formula & symmetry & system & theory & remark & ¹⁷O hyperfine coupling (A$_{xx}$ + A$_{yy}$ + A$_{zz}$)/3 [MHz] & anisotropic ¹⁷O hyperfine coupling constant b (A∥ = a + 2b) [MHz] & C$_{Q}$(¹⁷O) [MHz] & spin density integrated over the atom's Voronoi cell [electrons] \\
\hline
monoclinic HfO2 & P21/c & interstitial Ir, charge +2, spin 1/2, about Ci symmetry, nucleus: O with 3 Hf at 2.04 to 2.12 Å, 4.99 Å from the atom with the most spin, mean of 2 alike & PBEsol on HSE06 geometries & - & -1.45 & -1.20 & -0.60 & 0.007 \\
monoclinic zirconia & P2$_{1}$/c, no. 14 & Ge-vacancy pair (Ge$_\text{Zr}$–V$_\text{O}$), charge +1, spin 1/2, on the O site with 3 Zr at a mean 2.09 Å, about C1 symmetry, nucleus: O with 3 Zr at 2.04 to 2.21 Å, 2.81 Å from the atom with the most spin & DD-PBE0 on HSE06 geometries & this charge is never the stable one & -31.2 & -7.99 & 1.26 & 0.066 \\
alpha-Al2O3 & R-3c & interstitial Mo, charge +2, spin 1, about S6 symmetry, nucleus: O with 4 Al at 1.87 to 1.97 Å, 4.25 Å from the atom with the most spin, mean of 6 alike & PBEsol on HSE06 geometries & - & -0.60 & -0.26 & 2.12 & 0.002 \\